DFT results

At the one-shot HSE06 on r2SCAN+rVV10 orbitals and geometries level, a free-standing (110)-cut membrane of rutile-structured TiO2 (P42/mnm) comprising 6 cationic layers (unterminated 2×1 slab cell, 38 Å², 1 Hf replacing Ti, dopants in the middle of the slab) (remark: not checked against measurements) shows a solution energy (taking up monoclinic HfO2 and giving off rutile TiO2) of 0.504 eV per Hf.